Computed values

Task: estimate the PBE result for hexagonal K-Co-In compound KCo2In9 (P6/mmm, hexagonal) (external pressure of 2 GPa).
Answer: lowest optical phonon at the zone centre (negative if imaginary) 29.92 cm⁻¹

Q: What does Stillinger-Weber (force field) give for trigonal ordered Cd0.5Zn0.5S (P3m1, trigonal) (uniaxial [1-100] strain of -3.6%)?
A: The volume is 21.8 Å³ per atom.

Q: What does r2SCAN give for E-phase NiTiSi ((001) in-plane biaxial strain of -1%)?
A: The density of states within about 0.4 eV of the Fermi level is 0.466 states/eV per atom.

Q: What does PBE give for monoclinic B2NP (Cm, monoclinic) (+1.5% biaxial strain parallel to (001), zero out-of-plane strain)?
A: The hole mass (harmonic mean over directions) is 0.409 m_e.

Task: estimate the HSE06@PBE result for rhombohedral cesium niobium oxide (CsNbO3) (R3m, rhombohedral).
Answer: calculated band gap 5.12 eV

Task: estimate the HSE03 result for a nanosheet of WTeSe.
Answer: calculated band gap 1.77 eV

Q: What does PBEsol give for orthorhombic barium cadmium tin oxide (Ba3CdSn4O12) (Pmm2, orthorhombic)?
A: The mean electron effective mass is 0.24 electron masses.

Q: What does SevenNet-0 (machine-learned potential) give for rhombohedral lutetium aluminum oxide (LuAl3O6) (R3, rhombohedral)?
A: The formation energy is -3.15 eV per atom.

Task: estimate the PBEsol result for SbGaAlP3 (Imm2).
Answer: volume 23.1 Å³ per atom

Q: What does PBE+D3 give for trigonal lead mercury tin oxide (PbHg2SnO5) (P3m1, trigonal)?
A: The density of states within about 0.2 eV of the Fermi level is 0.173 states/eV per atom.

Q: What does r2SCAN give for orthorhombic rubidium silver manganese oxide (RbAgMnO3) (Pna21, orthorhombic)?
A: The largest spin moment on one atom is 2.910 μB.

Q: What does PET-MAD-S 1.6+D3(BJ) (machine-learned potential) give for tetragonal ordered Sr0.5Ca0.5Zr0.5Ti0.5O3 (I-4, tetragonal) (uniaxial [100] strain of -1%)?
A: The volume is 12.3 Å³ per atom.

Q: What does PBEsol give for monoclinic ordered YSc0.5In0.5N2 (Cm, monoclinic)?
A: The mean electron effective mass is 0.37 electron masses.

Q: What does TPSS give for orthorhombic Al2InPAs2 (Imm2, orthorhombic)?
A: The hole mass (harmonic mean over directions) is 0.227 m_e.

Q: What does HSE06@PBE give for a nanosheet of bismuth selenide (Bi2Se3)?
A: The calculated smallest direct gap is 1.749 eV.

Task: estimate the BLYP result for trigonal ordered AlP0.5As0.5 (P3m1, trigonal) (+1.5% biaxial strain parallel to (0001), zero out-of-plane strain).
Answer: calculated smallest direct gap 2.237 eV